{"formula": "sapphire (aluminum oxide)", "case": "N–Mg complex (NO–MgAl), charge -1, spin 1/2, about C1 symmetry, nucleus: N with 3 Al at 1.86 to 1.96 Å and 1 Mg at 2.18 Å, part of the defect and with the most spin", "xc": "r²SCAN on HSE06 geometries", "CQ(¹⁴N) [MHz]": 6.22, "atomic spin population (Voronoi partitioning) [electrons]": 0.829}
{"formula": "A-type lanthana", "case": "Sr–N complex (SrLa–NO), charge +3, spin 1/2, on the O site with 4 La at a mean 2.39 Å, about C1 symmetry, nucleus: N with 2 O at 1.35 Å, 1 Sr at 2.66 Å and 3 La at 2.68 to 3.29 Å, part of the defect and with the most spin", "xc": "r²SCAN on HSE06 geometries", "CQ(¹⁴N) [MHz]": 4.84, "atomic spin population (Voronoi partitioning) [electrons]": 0.565}
{"formula": "BN", "sg": "F-43m", "case": "S on N's site next to a vacancy of B, charge -1, spin 1/2, about C3v symmetry, nucleus: N with 4 B at 1.57 Å, 2.87 Å from the atom with the most spin, mean of 3 alike", "xc": "r²SCAN on HSE06 geometries", "CQ(¹⁴N) [MHz]": 0.21, "atomic spin population (Voronoi partitioning) [electrons]": 0.018}
{"formula": "β-silicon nitride", "sg": "P6₃/m, No. 176", "case": "Si–Al complex (SiN–AlSi), charge +1, spin 1/2, on the N site with 3 Si at a mean 1.73 Å, about C1 symmetry, nucleus: N with 2 Si at 1.70 to 1.71 Å and 1 Al at 1.78 Å, 2.94 Å from the atom with the most spin", "xc": "hybrid DFT (HSE06)", "remark": "this charge is never the stable one; the sign means little, as η is near 1", "CQ(¹⁴N) [MHz]": 1.25, "ηQ": 0.91}
{"formula": "HZO", "sg": "Pc, No. 7", "case": "N–Al complex (NO–AlHf), polar orthorhombic phase, Hf and Zr in alternate (001) planes, charge +3, spin 1/2, on the O site with 2 Hf and 1 Zr at a mean 2.11 Å, about C1 symmetry, nucleus: N with 2 O at 1.32 to 1.34 Å and 1 Al at 1.94 Å, part of the defect and with the most spin", "xc": "r²SCAN on HSE06 geometries", "CQ(¹⁴N) [MHz]": 4.86, "atomic spin population (Voronoi partitioning) [electrons]": 0.560}
{"formula": "anatase (titania)", "case": "Y–N complex (YTi–NO), charge +1, spin 1/2, about Cs symmetry, nucleus: N with 1 O at 1.34 Å, 2 Ti at 1.98 to 2.13 Å and 1 Y at 2.42 Å, part of the defect and with the most spin", "xc": "r²SCAN on HSE06 geometries", "remark": "the sign means little, as η is near 1", "CQ(¹⁴N) [MHz]": -4.64}
{"formula": "aluminum nitride", "case": "Ir on the Al site (IrAl), charge +1, spin 1/2, about C1 symmetry, nucleus: N with 3 Al at 1.87 to 1.92 Å and 1 Ir at 1.99 Å, 1.99 Å from the atom with the most spin", "xc": "r²SCAN on HSE06 geometries", "CQ(¹⁴N) [MHz]": 2.61, "atomic spin population (Voronoi partitioning) [electrons]": 0.114}
{"formula": "ferroelectric orthorhombic hafnia", "case": "N–C complex (NO–CO), charge 0, spin 1/2, on the O site with 4 Hf at a mean 2.18 Å and the O site with 4 Hf at a mean 2.18 Å, about C1 symmetry, nucleus: N with 1 C at 1.45 Å and 4 Hf at 2.13 to 2.53 Å, part of the defect, 1.45 Å from the atom with the most spin", "xc": "PBEsol on HSE06 geometries", "remark": "the electron may be partly the host's own; the sign means little, as η is near 1", "CQ(¹⁴N) [MHz]": -2.66}